DFT results

isotropic Eliashberg theory in PBEsol run on tetragonal LaScCo4B4 in P4/mmm, No. 123 finished: Tc (isotropic Migdal–Eliashberg) = 0.0 K